hexagonal gallium nitride, Mg substituting for Ga, q = -1, defect density 1×10²⁰ cm⁻³, without phonon-carrier scattering, orientational average by r2SCAN + T-matrix and Boltzmann transport (remark: this method missed its lab check on dopants that give free carriers; the defect's scattering is probably a little low) -> lattice thermal conductivity at 300 K (free paths limited by boundaries to 20 nm) 18.3 W/(m K), lattice thermal conductivity at 300 K (free paths limited by boundaries to 100 nm) 44.9 W/(m K), lattice thermal conductivity at 300 K (free paths limited by boundaries to 1000 nm) 95.1 W/(m K)
diamond-cubic germanium, substitutional Li, q = -3, Li relaxed into a vacancy–Li_i-like complex, phonon–electron scattering omitted, n_def = 1 × 10^20 cm^-3 by HSE06 (partly with r2SCAN force constants) + T-matrix and Boltzmann transport (remark: the same calculation in r2SCAN missed its lab check on dopants that give free carriers; rough, as its electronic state depends on the k-points; rough, as an atom is too loosely held to be harmonic) -> lattice thermal conductivity at 300 K (free paths limited by boundaries to 20 nm) 5.21 W/(m K), lattice thermal conductivity at 300 K (free paths limited by boundaries to 100 nm) 8.16 W/(m K), lattice thermal conductivity at 300 K (free paths limited by boundaries to 1000 nm) 12.2 W/(m K)
c-silicon, substitutional Mn, neutral charge state, spin moment 3 μ_B, defect density 1×10²⁰ cm⁻³ by PBEsol (partly with r2SCAN force constants) + T-matrix and Boltzmann transport (remark: the same calculation in r2SCAN missed its lab check; leaves out scattering by the defect's spin or reorientation; rough, as its electronic state depends on the k-points; rough, as an atom is too loosely held to be harmonic) -> lattice thermal conductivity at 300 K (free paths limited by boundaries to 20 nm) 10.6 W/(m K), lattice thermal conductivity at 300 K (free paths limited by boundaries to 100 nm) 18.1 W/(m K), lattice thermal conductivity at 300 K (free paths limited by boundaries to 1000 nm) 23.4 W/(m K)
wurtzite aluminum nitride [P6_3mc, hexagonal], Sn substituting for Al, q = +1, defect density 1×10²⁰ cm⁻³, without phonon-carrier scattering, orientational average by PBEsol (partly with r2SCAN force constants) + T-matrix and Boltzmann transport (remark: the same calculation in r2SCAN missed its lab check on dopants that give free carriers) -> lattice thermal conductivity at 300 K (with only the defect's mass change) 130 W/(m K)